Computed values

TM run on TiAlIr2Co8 (P-4m2, #115) (remark: doubtful: it includes the strain energy of another functional's geometry) finished: mixing energy relative to TiIrCo4 and AlIrCo4 in the F-43m structure = -0.262 meV per atom